DFT results

MgB7 (Imma), (110) surface, ending in Mg over 2 B, from the bulk band edges | DFT-HSE06 | electron affinity (EA) 3.1 eV
TiVO3 (R-3), (01-12) surface, ending in O over O and TiV, from the bulk band edges | r2SCAN+U | electron affinity (EA) 2.8 eV
(11-20)-oriented copper germanate surface (R-3, No. 148), O-terminated, with O and Ge beneath, from the bulk band edges | DFT-r2SCAN | electron affinity (EA) 5.6 eV
(001)-oriented II-Ni4Nb2O9 surface, terminated by a half-occupied layer of Ni, with O, O, O, Nb, Ni, 3 O, Ni, Nb, O, O, O and 2 Ni beneath, from the bulk band edges | DFT-HSE06 | electron affinity (EA) 1.6 eV
MgCd2Se3 (Imm2), (132) surface, ending in MgCd2Se3 over MgCd2Se3, from the bulk band edges | r2SCAN+rVV10 | electron affinity (EA) 4.5 eV
CuGeF6 (P-1), (111) surface, ending in F over 2 F, from the bulk band edges | DFT-HSE06 | electron affinity (EA) 5.5 eV
(11-26)-oriented ZnPtF6 surface (R-3, No. 148), terminated by 2 F (out of 3 F), with F (out of 3 F) and ZnPt beneath, from the bulk band edges | DFT-r2SCAN | electron affinity (EA) 6.6 eV
(001)-oriented FeCr2Se4 surface (C2/m, No. 12), Se-terminated, with Cr beneath, from the bulk band edges | DFT-r2SCAN | electron affinity (EA) 4.9 eV
(011)-oriented Ba3Sr4O7 surface (Immm, No. 71), terminated by a half-occupied layer of O, with Sr, O, Sr, O and Ba beneath, from the bulk band edges | DFT-HSE06 | electron affinity (EA) 0.4 eV
(110)-oriented Ag2Ga2Se3S surface (C2, No. 5), S-terminated, with Ga beneath, from the bulk band edges | DFT-HSE06 | electron affinity (EA) 4.7 eV
(110)-oriented NaCdVO4 surface (Cmcm, No. 63), terminated by a half-occupied layer of Cd, with O beneath, from the bulk band edges | DFT-HSE06 | electron affinity (EA) 2.5 eV
(001)-oriented Ruddlesden–Popper Sr3Ti2O7 surface, O-terminated, with Sr beneath, from the bulk band edges | DFT-r2SCAN | electron affinity (EA) 1.6 eV